hybrid DFT (HSE06) gives the (010) surface of Ta11W (Cmmm) (13.9 Å film) (remark: doubtful: it includes the strain energy of another functional's geometry) a surface energy γ of 2.65 J/m2. PET-OMat-S (machine-learned potential) gives the Ti₂RhNiSb₂ (112̄0) surface (R3m, rhombohedral) (10.5 Å thick film) a surface energy γ of 1.29 J/m2. HSE12 gives the (110) surface of SrHN (I4mm) (10.6 Å film) (remark: doubtful: it includes the strain energy of another functional's geometry) a surface energy γ of 0.20 J/m2. DFT (r2SCAN) predicts that the Ti₃CuAl₂ (001) surface (P2/m, monoclinic) (13.7 Å thick film) has a surface energy γ of 1.90 J/m2. SevenNet-0 (machine-learned potential) gives the (11-20) surface of Nb2C (P-3m1) (6.2 Å film) a surface energy γ of 2.82 J/m2. DFT-PBEsol predicts that the Sc₄RuZnGa₂ (101̄0) surface (R3̄m, rhombohedral) (5.3 Å thick film) has a surface energy γ of 1.67 J/m2. PET-OMat-S (machine-learned potential) predicts that the RhPtNiGa (110) surface (F4̄3m, cubic) (6.3 Å thick film) has a surface energy γ of 1.49 J/m2. DFT (r2SCAN) gives the InAlTe₃ (100) surface (P2₁/c, monoclinic) (12.4 Å thick film) a surface energy γ of 0.14 J/m2. PET-MAD-S 1.6 (machine-learned potential) gives the SrMg₂InSn (100) surface (I4mm, tetragonal) (7.0 Å thick film) a surface energy γ of 0.85 J/m2. TM gives the TaRh (001) surface (P2/m, monoclinic) (11.3 Å thick film) (remark: doubtful: it includes the strain energy of another functional's geometry) a surface energy γ of 2.73 J/m2. WC gives the ScSbTe (100) surface (I4/mmm, tetragonal) (10.3 Å thick film) (remark: doubtful: it includes the strain energy of another functional's geometry) a surface energy γ of 0.78 J/m2. DFT-PBEsol gives the Hf₂Pd₃Ag (110) surface (P4mm, tetragonal) (9.7 Å thick film) a surface energy γ of 1.72 J/m2. Experiment gives SiC (phase not stated) a mean surface energy of 2.8 J/m² (ceramic). DFT (LDA) gives the SiC (010) surface (Cm, monoclinic) (7.4 Å thick film) (remark: doubtful: it includes the strain energy of another functional's geometry) a surface energy γ of 1.39 J/m2. mBEEF predicts that the YbHg₃ (0001) surface (P6₃/mmc, hexagonal) (9.9 Å thick film) (remark: doubtful: it includes the strain energy of another functional's geometry) has a surface energy γ of 0.52 J/m2. r2SCAN+D3(BJ) gives the RhAsS (001) surface (P2₁3, cubic) (11.5 Å thick film) a surface energy γ of 1.54 J/m2. r2SCAN+rVV10 gives the (11-20) surface of Ba2IrNiZn6 (R-3m) (13.2 Å film) a surface energy γ of 1.15 J/m2. r2SCAN+D3(BJ)-ATM predicts that the Mg₃Y₃Cu₂Ga (101̄0) surface (P6̄2m, hexagonal) (6.4 Å thick film) has a surface energy γ of 1.43 J/m2. SevenNet-l3i5 (machine-learned potential) predicts that the AuBi (110) surface (Fm3̄m, cubic) (14.4 Å thick film) has a surface energy γ of 0.53 J/m2. DFT-PBEsol gives the NbW₄ (100) surface (C2/m, monoclinic) (13.0 Å thick film) a surface energy γ of 3.81 J/m2. DFT-PBEsol predicts that the Pb₅SSe₄ (001) surface (I4/m, tetragonal) (12.1 Å thick film) has a surface energy γ of 0.25 J/m2. r2SCAN+SOC gives the HgZnSeTe (100) surface (Pmn2₁, orthorhombic) (6.4 Å thick film) a surface energy γ of 0.23 J/m2. SevenNet-l3i5 (machine-learned potential) predicts that the ThS₂ (111) surface (Fm3̄m, cubic) (11.4 Å thick film) has a surface energy γ of 0.40 J/m2. DFT (LDA) gives the MoMnAs (110) surface (F4̄3m, cubic) (11.9 Å thick film) (remark: doubtful: it includes the strain energy of another functional's geometry) a surface energy γ of 2.73 J/m2. vdW-DF-C09 gives the VCo₂NiSi₅ (112̄0) surface (P3m1, trigonal) (5.6 Å thick film) (remark: doubtful: it includes the strain energy of another functional's geometry) a surface energy γ of 2.41 J/m2.